First-principles data

* AlCu3Ga4O12 [Cm, monoclinic]: DFT (r2SCAN) energy of formation -1.6 eV/atom
* CrFeScSi2 [P4/nmm, tetragonal]: DFT (r2SCAN) net moment 0.0 μB/atom
* BF5Mn [I-4, tetragonal]: r²SCAN+U+rVV10 density 3.26 g/cm³
* Y2ScB4N [R3m]: DFT (r2SCAN) bulk modulus 175 GPa